{"compound": "cobalt (Co)", "space_group": "P6_3/mmc, #194", "system": "unsupported (0001) film with a thickness of 1.19 nm, made, thickness: 6 atomic layers, top-side adsorbate: ordered F at 9.6 atoms/nm², temperature: 300 K, transport direction: [1-100]", "method": "RPBE on rescaled PBEsol geometries", "remark": "not checked against measurements; for the clean film: a lower magnetic state may have been missed", "ratio to the clean film's ballistic conductance (along the same crystal direction)": 0.890}